Computed values

hybrid DFT (HSE06) gives a nearest-neighbor N_i–Si_Al pair in wurtzite AlN (P63mc) (charge +1, spin 1/2, about Cs symmetry, nucleus: Al with 4 N at 1.86 to 1.88 Å, 2.9 Å from the atom with the most spin) (remark: the isotropic part lacks core polarization) a smallest-magnitude principal value of the ²⁷Al hyperfine tensor of -12.0 MHz, a ²⁷Al principal hyperfine constant Aii (middle in magnitude) of -13.4 MHz and a largest-magnitude principal value of the ²⁷Al hyperfine tensor of -13.6 MHz. hybrid DFT (HSE06) predicts that Tc on Al's site in alpha-Al2O3 (R-3c) (charge +2, spin 1, about C1 symmetry, nucleus: Al with 6 O at 1.84 to 1.96 Å, 3.32 Å from the atom with the most spin) (remark: the isotropic part lacks core polarization) has a smallest-magnitude principal value of the ²⁷Al hyperfine tensor of 5.63 MHz, a ²⁷Al principal hyperfine constant Aii (middle in magnitude) of 5.82 MHz and a largest-magnitude principal value of the ²⁷Al hyperfine tensor of 8.93 MHz.